Simulation summary

compound & symmetry & case & functional & D(E) averaged from about 0.4 eV below to about 0.4 eV above E_F [states/eV per atom] \\
\hline
Y2RuAgC (yttrium ruthenium silver carbide) & P4/mmm & Pt_Ag center, 1 of 6 replaced & PBEsol & 0.484 \\
lutetium polonide & Fm-3m & - & r2SCAN & 0.679 \\
Pd-In-Bi compound Pd8In2Bi & P4/mmm & neutral In_i center, supercell of 33 atoms & r2SCAN & 0.332 \\
HfZrSeTe3 & Cm & Sb substituting for Te (site 2 of 3), 1 in 18 & r2SCAN+D3(BJ) & 0.190 \\